DFT results

Task: estimate the HSE06-D3(BJ)//r2SCAN+rVV10 with a ωB97M-V cluster correction result for the reaction NH3 → NH2* + H* (dissociative adsorption) on bare α-quartz SiO2(0001), closed by siloxane bridges (1.44 nm² cell) (remark: not checked against measurements).
Answer: energy change on reactant adsorption (adsorbed minus separated) -0.20 eV